First-principles data

Al6BiSbTe4 (P4/nmm), 2 + 2 superlattice by DFT-r2SCAN -> E_form -0.1 eV atom⁻¹